DFT results

Within rev-vdW-DF2, CH₃CH(CH₃)OH on the (0001) surface of ruthenium precovered with 11.8 fluorine atoms per nm² (cell cross-section 1.02 nm^2) (remark: this method missed its lab check on clean surfaces) is found to have an adsorption energy (negative values indicate binding) of -1.56 eV and an adsorption energy penalty vs. the clean surface (positive = weaker binding) of -0.65 eV.

Ir(acac)(CO)2 adsorbed on Ir(211) precovered with 1.6 acac per nm² (1.82 nm² cell, acac: acetylacetonate) was studied in optB88-vdW//rev-vdW-DF2 (remark: the same calculation in rev-vdW-DF2 missed its lab check on clean surfaces; the layer rearranges into a higher form than its reference, and a lower one may exist; the layer has a lower arrangement that the search missed; the search may have missed a lower arrangement of the layer), where its adsorption energy (negative values indicate binding) equals -3.47 eV and its adsorption energy penalty vs. the clean surface (positive = weaker binding) equals 0.77 eV.